Computed values

Sr2Ni4GaGe (Pmm2), 1 + 1 superlattice; r²SCAN; mean nearest-neighbour (NN) distance of gallium for a coordination number of 6: 2.404 Å